DFT results

the reaction Si2H6* + Cl* → SiH3SiH2* + HCl* on Si-terminated tetragonal MoSi2(112) precovered with 8.1 Cl per nm² (1.24 nm² surface supercell) was studied in r²SCAN+rVV10//rev-vdW-DF2 (remark: the same calculation in rev-vdW-DF2 missed its lab check on clean surfaces' barriers; the surface itself rearranges; the layer has a lower arrangement that the search missed; the barrier may be too high, as the path starts above the reactants' lowest state; the layer rearranges into a higher form than its reference, and a lower one may exist; may include a further rebuilding of the surface), where its activation energy Ea (reference: reactants adsorbed separately) equals 2.10 eV.
Within RPBE//rev-vdW-DF2, the reaction NiCl2* + Si* → NiCl* + SiCl* on the Ni(111) surface (remark: the saddle is only one stage's, and another may be higher; a lower minimum lies just before the saddle; DFT didn't follow the whole path) is found to have an activation energy Ea (reference: reactants adsorbed separately) of 0.07 eV.
the reaction Ru(acac)2* + H* → Ru(acac)* + Hacac* on Al/Ru-terminated RuAl(110) (Hacac: acetylacetone (enol), acac: acetylacetonate) was studied in optB88-vdW//rev-vdW-DF2 (remark: the same calculation in rev-vdW-DF2 missed its lab check; the saddle is only one stage's, and another may be higher; DFT didn't follow the whole path), where its activation energy Ea (reference: reactants adsorbed separately) equals 2.24 eV.
Within rev-vdW-DF2, the reaction Rh(cod)(Cp)* + O* → Rh(Cp)* + cyclo[CH(O)CH2CH2CHCHCH2CH2CH]* on Rh(111) precovered with 5.1 O per nm² (1.57 nm² cell, cod: 1,5-cyclooctadiene) (remark: this method missed its lab check on clean surfaces' barriers; the barrier may be too high, as the path starts above the reactants' lowest state; only an estimate, as no saddle converged) is found to have an activation energy Ea (reference: reactants adsorbed separately) of 3.09 eV.